Zr-Nb-Mn-Al compound Zr₂NbMn₈Al (space group P3m1) by SevenNet-0 (machine-learned potential) → average volume per atom 14 Å³/atom
TiPdSi₂ (titanium palladium silicide) (space group Pmn2₁), (100) slab, 7.8 Å thick film by vdW-DF → average DOS within approximately ±0.2 eV of the Fermi level 0.555 states/eV per atom
ordered Ge₂.₅Si₀.₅N₄ (space group Pm), neutral N vacancy (site 1 of 8), 28-atom supercell, referenced to the pure elements by DFT (PBE) → formation energy 2.3 eV
fcc Pd (110), 4.2 Å thick film by DFT (PBE) → average DOS within approximately ±0.2 eV of the Fermi level 2.717 states/eV per atom
Fe-Co compound FeCo₃ (space group Pm3̄m), (111) slab, 6.0 Å thick film by MEAM (force field) → surface energy 2.1 J/m²
hcp Al (space group P63/mmc), (11-20) surface, 15.8 Å film by DFT (PBE) → work function φ 4.1 eV; vs observed: Al (fcc, Fm-3m): work function 4.19 eV
SrNb3O6 (space group R3m), Ba substituting for Sr, 1 in 7 by PET-OMAD-S (machine-learned potential) → ΔE_sub 0.4 eV
BeZn2S2Te (space group Imm2) by HSE06@PBE → computed largest E_g near the Fermi energy 2.090 eV, computed HOMO-LUMO gap 2.090 eV